First-principles data

We ran r²SCAN on Sc2BiO (P4/nmm) and found that its volume is 19 Å³ per atom.
We ran r²SCAN on Ru2Fe8TiSi9 (R-3m, rhombohedral) (spin-orbit: if heavy) and found that its logarithmic mean energy of the phonons that couple in r2SCAN, with any correction for spin-orbit coupling is 19.9 meV and its product of λ and the phonons' mean square energy in r2SCAN, with any correction for spin-orbit coupling is 90 meV².
We ran r²SCAN+rVV10 on Sn2TlCsS3 (C2, monoclinic) and found that its formation energy is -0.7 eV per atom.
We ran r²SCAN+rVV10 with the gap of HSE06, with independent particles on Ir15Bi12Sb5S16 (R3, rhombohedral) and found that its film's extinction coefficient k at 248 nm is 2.64 and its film's refractive index n at 248 nm is 2.89.
When a TiHgCu2S4(100) slab (P-42m, tetragonal) is calculated with r²SCAN, the surface energy is 0.4 J/m².
When Zn5Mo (P-3m1, trigonal) is calculated with r²SCAN, the density is 8.27 g/cm³, the energy above competing phases is 54 meV/atom, the cohesive energy is 2.15 eV/atom and the states at Fermi level is 0.43 per eV per atom.
We ran r²SCAN on Ir2YO6 (P-31m, trigonal) and found that its largest atomic moment is 0.63 μB, its magnetisation is 0.00 T and its lead of parallel spins over the best other order is -9 meV per magnetic atom.
We ran r²SCAN on DyKF4 (P4/mmm, tetragonal) and found that its shear modulus is 39 GPa and its Young's modulus is 99 GPa.
We ran r²SCAN, intrinsic part, bands filled at 300 K on IrScTe (Pnma, orthorhombic) and found that its spin Hall conductivity in r2SCAN is 26 ħ/e S/cm and its spin Hall conductivity in r2SCAN with the spin along its own flow is 93 ħ/e S/cm.
When CuKTe (P63/mmc, hexagonal) is calculated with HSE06, the theoretical band gap is 1.8 eV.
When Sc2CuPS2 (R3m, rhombohedral) is calculated with HSE06, the theoretical band gap is 0.7 eV.
When the (10-1) surface of Zr2Al5Si (C2/m) is calculated with r²SCAN, the surface energy is 1.6 J/m².
When ZrO2 (P42/nmc) is calculated with r²SCAN, the net magnetic moment is 0.0 μB per atom.
We ran r²SCAN on the (100) surface of Cu2GaBS4 (Pna21) and found that its surface energy is 0.4 J/m².
When a Be2Si2As3P(11-1) slab (C2, monoclinic) is calculated with r²SCAN, the surface energy is 1.0 J/m².
When Lu3GaSe2 (I4/mmm) is calculated with r²SCAN, the resistivity at 300 K is 33 μΩ cm.
We ran r²SCAN on Ti2SnO6 (Pbcn) and found that its electronic permittivity by r2SCAN is 5.72.
When SnGeTe2 (R3m) is calculated with r²SCAN+rVV10, the bulk modulus is 36 GPa.
We ran r²SCAN on Zn4Si10O23F2 (P1, triclinic) and found that its density is 2.87 g/cm³, its energy above competing phases is 28 meV/atom and its cohesive energy is 5.82 eV/atom.
When Bi2PbTe4 (C2/c, monoclinic) is calculated with r²SCAN+rVV10, the net magnetic moment is 0.0 μB per atom.
When Ga2BP3N8 (R3) is calculated with r²SCAN, the net magnetic moment is 0.0 μB per atom.
We ran r²SCAN+rVV10 on a ZrInS3(0001) slab (P-31m, trigonal) and found that its ionization potential is 5.1 eV.
When Ba10PtV6O24 (P-3) is calculated with r²SCAN+U, the formation energy is -3.0 eV per atom.
When Ca2Y6SbSe7 (P63/mmc) is calculated with r²SCAN, the bulk modulus is 70 GPa.
When SnGe2Te3 (Cm, monoclinic) is calculated with r²SCAN+rVV10, the bulk modulus is 36 GPa.
We ran r²SCAN+U on trilayer nickelate Ni3La4O8 and found that its theoretical band gap is 1.0 eV.
When Ti5RhSb3 (P63/mcm) is calculated with PBEsol, the density is 7.48 g/cm³, the energy above competing phases is 56 meV/atom and the states at Fermi level is 0.98 per eV per atom.
When an In2Ba5Se8(111) slab (Fmm2, orthorhombic) is calculated with r²SCAN, the surface energy is 0.3 J/m².
When Ta11HfC6 (P31m, trigonal) is calculated with r²SCAN, the volume is 14 Å³ per atom.
When NbCrCa2O6 (P21/c, monoclinic) is calculated with r²SCAN+U, the largest atomic moment is 2.39 μB, the magnetisation is 0.00 T and the lead of parallel spins over the best other order is -13 meV per magnetic atom.
When a neutral Se monovacancy in SnLi2Se2Cl2 (R-3m, rhombohedral) (Se-rich) is calculated with r²SCAN, the formation energy is 1.4 eV.
When Lu2LiKO4 (R3m, rhombohedral) (compare: mixture) is calculated with PBEsol, the band gap in PBEsol is 3.16 eV.